formula	symmetry	case	functional	density of states within about 0.4 eV of the Fermi level [states/eV per atom]	spin polarisation near the Fermi level [%]	largest spin moment on one atom [μB]
MnFe2CoNi8	C2/m	+2% uniaxial strain along [100]	RPBE	0.825	-44.19	3.176